{"formula": "the aqueous cleavage of the Si-Si bond of SiH(SiH3)2-SiH3 (a cluster model of silicon) by HCl", "case": "3 further explicit waters, etchant at 1 mol/L, its parts already together, direct path with no adduct", "xc": "ωB97M-V/SMD//B3LYP-D4", "remark": "this method missed its lab check", "Gibbs energy of the reactant complex relative to the separated reactants (25 °C) [kJ/mol]": 26.6, "Gibbs energy of the transition state relative to the separated reactants (Si-Cl forms, Si-Si breaks and H transfer, 25 °C) [kJ/mol]": 138.6, "Gibbs energy of the product complex relative to the separated reactants (25 °C) [kJ/mol]": -22.8}
{"formula": "hydroxylated α-Al₂O₃(0001) surface with 15.3 bridging OH groups per nm²", "case": "C atom (bonded to H, O and 2 C; C-O 1.43 Å, C-C 1.52 Å; one of 3 alike) of intact adsorbed Ti(OiPr)4, coverage = 0.73/nm2", "xc": "PBEsol ΔSCF on r²SCAN+rVV10 geometries", "remark": "its lab check passed, but had no case like this", "core-level C 1s binding energy (from the vacuum level of the adsorbate-free surface, calibrated to one measured line) [eV]": 290.90}
{"formula": "reaction MoO₂I₂* + Al* → MoO₂I* + AlI* on the Mo(110) surface", "xc": "harmonic transition-state theory on RPBE//rev-vdW-DF2", "log10 of the forward rate constant in s⁻¹ (200 °C, per site at unit coverages)": 5.3, "log10 of the forward rate constant in s⁻¹ (300 °C, per site at unit coverages)": 6.6, "log10 of the forward rate constant in s⁻¹ (400 °C, per site at unit coverages)": 7.5}
{"formula": "tetragonal zirconium(IV) oxide", "case": "Rh_Zr center", "xc": "r2SCAN meta-GGA", "distance from the Rh atom to its nearest neighbour, O (charge -1) [Å]": 2.03, "displacement of the Rh atom from the lattice site (charge -1) [Å]": 0.39, "distance from the Rh atom to its nearest neighbour, O (charge -3) [Å]": 1.99, "displacement of the Rh atom from the lattice site (charge -3) [Å]": 1.25, "distance from the Rh atom to its nearest neighbour, O (charge -5) [Å]": 2.01, "displacement of the Rh atom from the lattice site (charge -5) [Å]": 1.30}
{"formula": "H_i in amorphous InGaZnO₄ with a low mass density of 5.24 g/cm³", "case": "EF at CBM, ½H₂ as reference state, 168-atom structure no. 6", "xc": "HISS", "remark": "a learned potential made the glass; the activation energy is too high, to judge by measurements", "lowest formation energy plus long-range migration barrier (charge +1) [eV]": 0.92}
{"formula": "polar o-phase of HfO₂ (Pca2₁)", "case": "(011)-oriented film, -1% biaxial strain", "xc": "r2SCAN meta-GGA", "remark": "not checked against measurements", "mean static permittivity (at fixed strain)": 20.9, "static permittivity normal to the film (at fixed strain)": 22.5, "mean optical permittivity": 4.72, "static permittivity along the long axis a (at fixed strain)": 18.5, "static permittivity along b (at fixed strain)": 23.1, "static permittivity along the polar axis c (at fixed strain)": 21.1}
{"formula": "gas-phase reaction Zr(NEt2)4 + H2S → Zr(NEt2)3(SH) + HNEt2", "xc": "transition-state theory on r²SCAN-D4//PBE0-D3(BJ)", "remark": "not checked against measurements; the barrier from the reactants' complex may be much higher", "log10 of the rate per molecule in s⁻¹ under 100 Pa of the co-reactant (200 °C)": 2.1, "log10 of the rate per molecule in s⁻¹ under 100 Pa of the co-reactant (300 °C)": 1.9, "log10 of the rate per molecule in s⁻¹ under 100 Pa of the co-reactant (400 °C)": 1.9}
{"formula": "gas-phase dissociative electron attachment e⁻ + ZnMe(CH2SiMe3) → Zn(CH2SiMe3)⁻ + CH3", "xc": "B2GP-PLYP-D3(BJ)//ωB97X-D3(BJ)", "remark": "not checked against measurements", "thermochemical threshold energy at 0 K [eV]": 2.01}
{"formula": "Si(100)-p(2×2) (bare surface, buckled dimers)", "case": "reaction SiH3Cl → SiH3* + Cl*, in-plane cell area 1.18 nm²", "xc": "r²SCAN+rVV10", "remark": "not checked against measurements", "reaction energy (from the separated reactants to the adsorbed products) [eV]": -2.34}
{"formula": "hydroxylated (101) surface of α-cristobalite SiO₂, 4.9 OH nm⁻², all single silanols", "case": "reaction Ru(chd)(CO)3 → Ru(chd)(CO)2* + CO (neutral ligand's displacement; chd = 1,3-cyclohexadiene), in-plane supercell area 1.63 nm²", "xc": "transition-state theory on r²SCAN+rVV10", "remark": "not checked against measurements", "log10 of the rate constant of crossing the barrier in s⁻¹ (from the adsorbed state, 100 °C)": -6.7, "log10 of the rate constant of crossing the barrier in s⁻¹ (from the adsorbed state, 200 °C)": -2.3, "log10 of the rate constant of crossing the barrier in s⁻¹ (from the adsorbed state, 300 °C)": 0.5, "log10 of the rate constant of crossing the barrier in s⁻¹ (from the adsorbed state, 400 °C)": 2.5}
{"formula": "wurtzite-structure Al₀.₆₇Sc₀.₃₃N with 8.33% of its cation sites occupied by Y", "case": "(0001) thin film under 0% biaxial strain, one quasirandom Al₂₈Sc₁₆Y₄N₄₈ supercell, monodomain state", "xc": "r²SCAN+rVV10", "remark": "not checked against measurements", "elastic constant C11 [GPa]": 277, "elastic constant C12 [GPa]": 149, "elastic constant C13 [GPa]": 132, "elastic constant C33 [GPa]": 195, "elastic constant C44 [GPa]": 96}
{"formula": "the gas-phase reaction Sb(iPr)3 → SbH(iPr)2 + propene", "xc": "PBE0-D3(BJ)", "remark": "not checked against measurements", "reaction enthalpy at 298 K [kJ/mol]": 101.1, "reaction entropy at 298 K and 1 bar [J/(mol K)]": 183}
{"formula": "the reaction OC(O)C(O)CC(O)O* → CC(O)C(O)O* + CO2* on Cu(111)", "xc": "harmonic transition-state theory on rev-vdW-DF2", "remark": "this method missed its lab check on barriers", "log10 of the forward rate constant in s⁻¹ (200 °C)": 6.2, "log10 of the forward rate constant in s⁻¹ (300 °C)": 7.6, "log10 of the forward rate constant in s⁻¹ (400 °C)": 8.5, "log10 of the backward rate constant in s⁻¹ (300 °C, per site at unit coverages)": 6.2}
{"formula": "dissociation of adsorbed CH₂NH₂ into adsorbed CH₂NH and H on the Al/Co-terminated CoAl(110) surface", "xc": "harmonic transition-state theory on rev-vdW-DF2", "remark": "this method missed its lab check on barriers", "log10 of the forward rate constant in s⁻¹ (200 °C)": 5.7, "log10 of the forward rate constant in s⁻¹ (300 °C)": 7.0, "log10 of the forward rate constant in s⁻¹ (400 °C)": 7.9, "log10 of the backward rate constant in s⁻¹ (300 °C, per site at unit coverages)": -1.4}
{"formula": "tetragonal (P42/nmc) HfO2 with Mg on 3.12% of the cation sites and compensating vacancies on 1.56% of the O sites", "case": "clamped to the polar phase's (001) plane at -3% biaxial strain, in its own lowest orientation, one quasi-random Hf31MgO63 cell", "xc": "GGA-PBEsol", "remark": "the same calculation in r2SCAN+rVV10 missed its lab check; the tetragonal cell is distorted, and is tetragonal only on average", "mean static permittivity (at fixed strain)": 29.4, "static permittivity normal to the film (at fixed strain, with its fourfold axis along the film's normal)": 19.5, "lowest principal static permittivity (at fixed strain)": 19.5, "middle principal static permittivity (at fixed strain)": 28.3, "highest principal static permittivity (at fixed strain)": 40.3}
{"formula": "gaseous Zr(OtBu)3", "case": "name: tris(tert-butoxo)zirconium", "xc": "ωB97M-V//ωB97X-D3(BJ)", "Zr 4d share of the orbital emptied by vertical ionization [%]": 62, "Zr 5s share of the orbital emptied by vertical ionization [%]": 34, "root-mean-square radius of the orbital emptied by vertical ionization [Å]": 1.7}
{"formula": "wurtzite-structure Al₀.₆₇Sc₀.₃₃N with 12.5% of its cation sites occupied by Gd", "case": "0 GPa, Al₂₆Sc₁₆Gd₆N₄₈ quasirandom supercell, single configuration", "xc": "GGA-PBEsol", "remark": "the same calculation in r2SCAN+rVV10 missed its lab check", "electromechanical coupling kt² [%]": 24.4}
{"formula": "amorphous Ga₂O₃ (a-Ga₂O₃)", "case": "Ga atom (with a share of the trapped electrons; neighbours O at 1.86, 1.90 and 1.98 Å; nearest metal Ga at 2.40 Å; 2.73 Å from the defect) at interstitial H (charge -1; as a hydroxyl; nearest metals Ga at 2.5 Å, Ga at 2.5 Å, Ga at 2.6 Å, Ga at 2.7 Å and Ga at 2.7 Å)", "xc": "HSE06 ΔSCF on r²SCAN geometries", "remark": "not checked against measurements; a learned potential made the glass; metals trap two of the electrons, and in HSE06 such forms are almost never as stable as charge +1; includes a lasting rearrangement of the glass; without the cell's charged background, about 0.2 eV higher per unit of positive charge", "core-level Ga 2p binding-energy shift (relative to its element's mean in the defect-free film) [eV]": -0.43}
{"formula": "S-covered Al(110) at a coverage of 1.1 S atoms/nm², starting from the clean surface", "case": "0.90 nm² slab cell", "xc": "RPBE//r²SCAN+rVV10", "remark": "r2SCAN+rVV10 missed its lab check on level shifts", "work function [eV]": 4.37, "change in work function from the unmodified surface [eV]": 0.34}
{"formula": "β-Si3N4", "sg": "P63/m", "case": "C on N's site next to interstitial O, charge 0, Cs symmetry, atom: the defect's C, with 1 O and 3 Si as neighbours", "xc": "r2SCAN meta-GGA", "on-site force constant (stiffest axis, with all other atoms held) [eV/Å²]": 34.1, "on-site force constant (middle axis, with all other atoms held) [eV/Å²]": 27.4, "on-site force constant (softest axis, with all other atoms held) [eV/Å²]": 21.1}
{"formula": "interstitial Ga atom in hydrogenated amorphous carbon (a-C:H) containing 36 at.% H", "case": "averaged over the lowest-energy site in each cell", "xc": "r2SCAN meta-GGA", "remark": "not checked against measurements; the glass is a bond-switching model; charge or spin leaves the guest in some cells", "transition level above valence band (+1/0) [eV]": 0.48}
{"formula": "hafnon (hafnium(IV) silicate)", "case": "B_Si center, charge +1, spin 1, about C2v symmetry, nucleus: O with 1 B at 1.55 Å and 2 Hf at 2.32 to 2.46 Å, with the most spin, mean of 2 alike", "xc": "r²SCAN on HSE06 geometries", "remark": "a lower, rearranged state exists; in a test radical the isotropic part was over 25% off the all-electron value", "isotropic ¹⁷O hyperfine coupling a [MHz]": -46.7, "axial ¹⁷O hyperfine coupling b (A∥ = a + 2b) [MHz]": -57.5}
{"formula": "C16 copper dialuminide", "case": "Pd_Cu center", "xc": "RPBE", "remark": "not checked against measurements", "relaxation volume [Å³]": 4.6, "slope of the formation energy with tensile biaxial strain in the (001) plane [meV/%]": -23, "slope of the formation energy with tensile strain under uniaxial stress along [100] [meV/%]": -7}
{"formula": "gas-phase electron-impact dissociative ionization e + IrOF → IrF⁺ + O + 2e", "xc": "ωB97M-V//ωB97X-D3(BJ)", "remark": "not checked against measurements; unsure, as CCSD(T) disagrees; includes a large, rough spin-orbit shift", "thermochemical threshold energy at 0 K [eV]": 14.84}